- orthorhombic Mg2RuIn (space group Imm2): DFT (r2SCAN) density of states within about 0.2 eV of the Fermi level 0.240 states/eV per atom, mean Fermi velocity 5.440 10⁵ m/s, Drude plasma energy (mean over directions) 3.402 eV, resistivity times mean free path, ρλ (mean over directions) 25.60 10⁻¹⁶ Ω m²
- Cs2NaLiZn2Se4 (space group C222): DFT (PBEsol) energy of formation -1.0 eV per atom
- monoclinic CsGaSe2 (space group C2/c): DFT (r2SCAN) (remark: doubtful) mean electron mass 0.69 electron masses
- rhombohedral ZnIn2SnO6 (space group R3), uniaxially strained by +1.2% along [0001]: r2SCAN+rVV10 energy relative to the unstrained cell 0.910 meV/atom, uniaxial stress, positive in tension 2.050 GPa
- rhombohedral KCu4P3 (space group R-3m): MACE-MPA-0 (machine-learned potential) volume 18 Å³ per atom
- Ca2Ga2Al2Se3S5 (space group P1): DFT (PBEsol) bulk modulus 46 GPa
- orthorhombic V2AlZn5 (space group C222): WC density of states within about 0.2 eV of the Fermi level 0.529 states/eV per atom, spin polarisation near the Fermi level -53.68 %, largest spin moment on one atom 2.153 μB
- tetragonal WZn2Ag (space group P4/mmm): DFT (LDA) density of states within about 0.2 eV of the Fermi level 0.303 states/eV per atom
- tetragonal CaMgPt2Al (space group I-4m2): DFT (LDA) energy of formation -0.9 eV per atom
- Co3Ag2Cu (space group C2/m): rev-vdW-DF2 net moment 0.8 μB per atom
- monoclinic V4Se3S5 (space group Cm): r2SCAN+D3(BJ)-ATM energy of formation -1.0 eV per atom
- tetragonal Co2FeGa (space group P4/mmm): PET-OMat-S (machine-learned potential) (remark: without LO-TO splitting) top optical phonon 280 cm⁻¹
- rhombohedral GaAuBi2 (space group R3m), at a pressure of 6 GPa: DFT (r2SCAN) (remark: without LO-TO splitting) top optical phonon 205 cm⁻¹
- orthorhombic Al4AsBi3 (space group Pmm2): N12 calculated band gap 0.0 eV
- CrCo2Al (space group Fm-3m), +2% biaxial strain in the (001) plane, other dimensions held: optB88-vdW density of states within about 0.2 eV of the Fermi level 1.066 states/eV per atom, mean Fermi velocity 1.166 10⁵ m/s, spin polarisation near the Fermi level 98.22 %, largest spin moment on one atom 1.564 μB, energy relative to the unstrained cell 11.74 meV/atom, mean in-plane stress, positive in tension 7.889 GPa
- tetragonal MoSnS4 (space group I-4): TASK (remark: doubtful: the gap is so narrow that the bands may be inverted) hole mass (harmonic mean over directions) 0.312 m_e
- cubic HfFeIrTl (space group F-43m): DFT (PBEsol) (remark: without LO-TO splitting) top optical phonon 195 cm⁻¹
- tetragonal Sr2InO3H (space group I4mm): DFT (PBEsol) volume 15 Å³ per atom
- trigonal Ge3Si (space group P3m1), +1% (0001) biaxial strain: DFT (r2SCAN) calculated smallest direct gap 0.174 eV
- hexagonal TaRh3 (space group P6_3/mmc), lattice fixed to that of WRh3: DFT (PBEsol) density of states within about 0.2 eV of the Fermi level 0.625 states/eV per atom
- YAuInAl4 (space group P4/mmm), on the lattice of YRhInAl4: DFT (r2SCAN) density of states within about 0.2 eV of the Fermi level 0.254 states/eV per atom
- orthorhombic CdHg3Te4 (space group Amm2): HSE12 calculated band gap 0.5 eV
- tetragonal LaRuP (space group P4/nmm): HISS calculated band gap 0.0 eV
- monoclinic Sc2AlGaN4 (space group C2/m), -1.2% (001) biaxial strain: DFT (r2SCAN) (remark: without LO-TO splitting) top optical phonon 695 cm⁻¹